Computed values

crystal  symmetry  case  theory  remark  transition level above valence band (0/-1) [eV]  transition level below conduction band (0/-1) [eV]
zincblende BP  F4̄3m  chlorine interstitial defect (Clᵢ)  HSE06  a lower state may be missing; not converged with the cell's size; a charge may not be stable; this method missed its lab check  1.89  0.07